{"compound": "Ti2CBi2", "space_group": "R-3m", "method": "r²SCAN", "density ρ [g/cm3]": 8.50, "energy above the lowest-energy combination of other phases [meV/atom]": 2, "crystal binding energy relative to isolated atoms [eV per atom]": 4.85, "density of states at the Fermi energy [per eV per atom]": 0.48}
{"compound": "LaAlN2", "space_group": "I-42d", "method": "r²SCAN", "density ρ [g/cm3]": 5.71, "energy above the lowest-energy combination of other phases [meV/atom]": 170, "crystal binding energy relative to isolated atoms [eV per atom]": 5.70}
{"compound": "WIr2", "space_group": "C2/m", "method": "r²SCAN", "formation energy from the elements [eV per atom]": -0.30}
{"compound": "BaTlGeH", "space_group": "P3m1", "method": "HSE", "calculated E_gap [eV]": 0.23}